DFT results

At the r²SCAN + SOC level, conduction-band electrons in Rb₂HgSnTe₄ [I-42m, No. 121] (remark: The undoped crystal's own electrons and holes change the coefficient by 10 μV/K or more up to 10¹⁸ per cm³ at 900 K, and the second set's often at heavier doping and lower temperature too. Those values hang on the gap, and on giving electrons and holes the same relaxation time. r2SCAN usually makes a gap too narrow. HSE06 gives these bands a gap of 1.00 eV) shows a Seebeck coefficient S at T = 300 K and doping concentration 1e+18 cm⁻³ of -339 uV/K, a Seebeck coefficient S at T = 300 K and doping concentration 1e+19 cm⁻³ of -156 uV/K and a Seebeck coefficient S at T = 300 K and doping concentration 1e+20 cm⁻³ of -44 uV/K.
According to r²SCAN + SOC, hole carriers in NdAgPb [P6₃mc, No. 186] (remark: The undoped crystal's own electrons and holes change the coefficient by 10 μV/K or more up to 10²⁰ per cm³ at 300 K, up to 10²⁰ at 600 K and up to 10²⁰ at 900 K, and the second set's often at heavier doping and lower temperature too. Those values, of which some even have their sign reversed, hang on the overlap, and on giving electrons and holes the same relaxation time. r2SCAN can close a real gap. In the DFT code and without spin-orbit coupling, HSE06 gives these bands no gap) has a Seebeck coefficient S at T = 300 K and doping concentration 1e+18 cm⁻³ of -21 uV/K, a Seebeck coefficient S at T = 300 K and doping concentration 1e+19 cm⁻³ of -21 uV/K, a Seebeck coefficient S at T = 300 K and doping concentration 1e+20 cm⁻³ of -19 uV/K and a Seebeck coefficient S at T = 300 K and doping concentration 1e+21 cm⁻³ of 13 uV/K.
According to r²SCAN + SOC, hole carriers in SrHfGeO₅ [C2/c, No. 15] has a Seebeck coefficient S at T = 300 K and doping concentration 1e+18 cm⁻³ of 690 uV/K, a Seebeck coefficient S at T = 300 K and doping concentration 1e+19 cm⁻³ of 492 uV/K, a Seebeck coefficient S at T = 300 K and doping concentration 1e+20 cm⁻³ of 295 uV/K and a Seebeck coefficient S at T = 300 K and doping concentration 1e+21 cm⁻³ of 97 uV/K.
At the r²SCAN + SOC level, holes in Mg2CdO3 [P-3m1] shows a Seebeck coefficient S at T = 300 K and doping concentration 1e+18 cm⁻³ of 792 uV/K, a Seebeck coefficient S at T = 300 K and doping concentration 1e+19 cm⁻³ of 594 uV/K, a Seebeck coefficient S at T = 300 K and doping concentration 1e+20 cm⁻³ of 396 uV/K and a Seebeck coefficient S at T = 300 K and doping concentration 1e+21 cm⁻³ of 204 uV/K.
At the HSE06 + SOC level, conduction-band electrons in CuIn₂PSe₂ [I-4m2, No. 119] shows a Seebeck coefficient S at T = 300 K and doping concentration 1e+18 cm⁻³ of -186 uV/K and a Seebeck coefficient S at T = 300 K and doping concentration 1e+19 cm⁻³ of -60 uV/K.
At the HSE06 + SOC level, conduction-band electrons in HfS₃ [P2₁/m, No. 11] shows a Seebeck coefficient S at T = 300 K and doping concentration 1e+18 cm⁻³ of -524 uV/K, a Seebeck coefficient S at T = 300 K and doping concentration 1e+19 cm⁻³ of -326 uV/K, a Seebeck coefficient S at T = 300 K and doping concentration 1e+20 cm⁻³ of -134 uV/K and a Seebeck coefficient S at T = 300 K and doping concentration 1e+21 cm⁻³ of -32 uV/K.
According to r²SCAN + SOC, electrons in AlGeTe3 [P-31m] (remark: The undoped crystal's own electrons and holes change the coefficient by 10 μV/K or more up to 10¹⁸ per cm³ at 900 K, and the second set's often at heavier doping and lower temperature too. Those values hang on the gap, and on giving electrons and holes the same relaxation time. r2SCAN usually makes a gap too narrow. HSE06 gives these bands a gap of 1.39 eV) has a Seebeck coefficient S at T = 300 K and doping concentration 1e+18 cm⁻³ of -513 uV/K, a Seebeck coefficient S at T = 300 K and doping concentration 1e+19 cm⁻³ of -322 uV/K, a Seebeck coefficient S at T = 300 K and doping concentration 1e+20 cm⁻³ of -175 uV/K and a Seebeck coefficient S at T = 300 K and doping concentration 1e+21 cm⁻³ of -64 uV/K.
According to HSE06 + SOC, conduction-band electrons in Li₂BaSi [Pmmn, No. 59] has a Seebeck coefficient S at T = 300 K and doping concentration 1e+18 cm⁻³ of 21 uV/K, a Seebeck coefficient S at T = 300 K and doping concentration 1e+19 cm⁻³ of 16 uV/K, a Seebeck coefficient S at T = 300 K and doping concentration 1e+20 cm⁻³ of -39 uV/K and a Seebeck coefficient S at T = 300 K and doping concentration 1e+21 cm⁻³ of -18 uV/K.
At the HSE06 + SOC level, electrons in CaBi2O6 [P42/mnm] shows a Seebeck coefficient S at T = 300 K and doping concentration 1e+18 cm⁻³ of -328 uV/K, a Seebeck coefficient S at T = 300 K and doping concentration 1e+19 cm⁻³ of -147 uV/K and a Seebeck coefficient S at T = 300 K and doping concentration 1e+20 cm⁻³ of -41 uV/K.
At the r²SCAN + SOC level, conduction-band electrons in paralstonite Ba₀.₅Ca₀.₅CO₃ shows a Seebeck coefficient S at T = 300 K and doping concentration 1e+18 cm⁻³ of -501 uV/K, a Seebeck coefficient S at T = 300 K and doping concentration 1e+19 cm⁻³ of -305 uV/K, a Seebeck coefficient S at T = 300 K and doping concentration 1e+20 cm⁻³ of -129 uV/K and a Seebeck coefficient S at T = 300 K and doping concentration 1e+21 cm⁻³ of -29 uV/K.
According to r²SCAN + SOC, hole carriers in MgBe₂Se₃ [Cc, No. 9] has a Seebeck coefficient S at T = 300 K and doping concentration 1e+18 cm⁻³ of 505 uV/K, a Seebeck coefficient S at T = 300 K and doping concentration 1e+19 cm⁻³ of 314 uV/K, a Seebeck coefficient S at T = 300 K and doping concentration 1e+20 cm⁻³ of 155 uV/K and a Seebeck coefficient S at T = 300 K and doping concentration 1e+21 cm⁻³ of 54 uV/K.
At the r²SCAN + SOC level, electrons in Pd5GaP [P4/mmm] (remark: The undoped crystal's own electrons and holes change the coefficient by 10 μV/K or more up to 10²¹ per cm³ at 300 K, up to 10²¹ at 600 K and up to 10²¹ at 900 K, and the second set's often at heavier doping and lower temperature too. Those values hang on the overlap, and on giving electrons and holes the same relaxation time. r2SCAN can close a real gap) shows a Seebeck coefficient S at T = 300 K and doping concentration 1e+18 cm⁻³ of -2 uV/K, a Seebeck coefficient S at T = 300 K and doping concentration 1e+19 cm⁻³ of -2 uV/K, a Seebeck coefficient S at T = 300 K and doping concentration 1e+20 cm⁻³ of -3 uV/K and a Seebeck coefficient S at T = 300 K and doping concentration 1e+21 cm⁻³ of -4 uV/K.
At the r²SCAN + SOC level, hole carriers in cubic double perovskite Sr₂MgTeO₆ shows a Seebeck coefficient S at T = 300 K and doping concentration 1e+18 cm⁻³ of 720 uV/K, a Seebeck coefficient S at T = 300 K and doping concentration 1e+19 cm⁻³ of 522 uV/K, a Seebeck coefficient S at T = 300 K and doping concentration 1e+20 cm⁻³ of 326 uV/K and a Seebeck coefficient S at T = 300 K and doping concentration 1e+21 cm⁻³ of 148 uV/K.
According to r²SCAN + SOC, hole carriers in Cs₂Te₅ [Cmcm, No. 63] (remark: The undoped crystal's own electrons and holes change the coefficient by 10 μV/K or more up to 10¹⁸ per cm³ at 600 K and up to 10¹⁹ at 900 K, and the second set's often at heavier doping and lower temperature too. Those values, of which some even have their sign reversed, hang on the gap, and on giving electrons and holes the same relaxation time. r2SCAN usually makes a gap too narrow. HSE06 gives these bands a gap of 0.83 eV) has a Seebeck coefficient S at T = 300 K and doping concentration 1e+18 cm⁻³ of 413 uV/K, a Seebeck coefficient S at T = 300 K and doping concentration 1e+19 cm⁻³ of 220 uV/K, a Seebeck coefficient S at T = 300 K and doping concentration 1e+20 cm⁻³ of 75 uV/K and a Seebeck coefficient S at T = 300 K and doping concentration 1e+21 cm⁻³ of 53 uV/K.
According to r²SCAN + SOC, conduction-band electrons in AgSb(SO₄)₂ [R-3, No. 148] has a Seebeck coefficient S at T = 300 K and doping concentration 1e+18 cm⁻³ of -449 uV/K, a Seebeck coefficient S at T = 300 K and doping concentration 1e+19 cm⁻³ of -256 uV/K, a Seebeck coefficient S at T = 300 K and doping concentration 1e+20 cm⁻³ of -95 uV/K and a Seebeck coefficient S at T = 300 K and doping concentration 1e+21 cm⁻³ of -27 uV/K.
According to HSE06 + SOC, hole carriers in BaAsS₂ [P2₁/c, No. 14] has a Seebeck coefficient S at T = 300 K and doping concentration 1e+18 cm⁻³ of 649 uV/K, a Seebeck coefficient S at T = 300 K and doping concentration 1e+19 cm⁻³ of 451 uV/K, a Seebeck coefficient S at T = 300 K and doping concentration 1e+20 cm⁻³ of 253 uV/K and a Seebeck coefficient S at T = 300 K and doping concentration 1e+21 cm⁻³ of 67 uV/K.